Calculated properties

Crystal  Symmetry  Case  Method  Remark  Isotropic ²⁹Si hyperfine coupling a [MHz]  Axial ²⁹Si hyperfine coupling b (A∥ = a + 2b) [MHz]
β-silicon nitride  P63/m  O_i, charge +1, spin 1/2, about C1 symmetry, nucleus: Si with 1 O at 1.66 Å and 3 N at 1.68 to 1.70 Å, 2.73 Å from the atom with the most spin  r2SCAN on HSE06 geometries  the isotropic part lacks core polarization  -36.0  -4.05
diamond cubic silicon  -  C_i-Al_Si, charge 0, spin 1/2, about C2v symmetry, nucleus: Si with 1 C at 1.82 Å and 3 Si at 2.33 to 2.46 Å, 1.82 Å from the atom with the most spin, mean of 2 alike  DD-PBE0 on HSE06 geometries  the isotropic part lacks core polarization  25.5  -0.15
α-quartz silica  -  P_Si-Mg_Si, charge 0, spin 1/2, about C1 symmetry, nucleus: Si with 4 O at 1.60 to 1.65 Å, 1.65 Å from the atom with the most spin  HSE06 hybrid DFT  HSE06, which gave the structure, may spread the hole too far; the isotropic part lacks core polarization  34.1  -0.99
3C-silicon carbide  -  C_i, 3C polytype, charge +1, spin 1/2, about D2 symmetry, nucleus: Si with 4 C at 1.87 to 1.89 Å, 7.35 Å from the atom with the most spin, mean of 4 alike  PBEsol on HSE06 geometries  the isotropic part lacks core polarization  -9.72  -0.22